{"formula": "N_O defect in a-In-Zn-O (In/Zn = 1/1)", "case": "former O site (originally 3 × Zn at 1.93/1.95/2.18 Å, 1 × In at 2.05 Å)", "xc": "DD-PBE0", "remark": "a learned potential made the glass; not checked against measurements, and a related check on crystals missed; a single hole may be bound too weakly; one site in one model", "effective correlation energy U [eV]": -0.15}
{"formula": "N on O's site in amorphous In-Ga oxide (In:Ga = 2:1)", "case": "at an O site originally bonded to Ga at 1.85 Å, In at 2.17 Å, In at 2.18 Å, Ga at 2.23 Å", "xc": "DFT (r2SCAN)", "remark": "a learned potential made the glass; not checked against measurements, and a related check on crystals missed; a single hole may be bound too weakly; one site in one model", "effective correlation energy U [eV]": -0.11}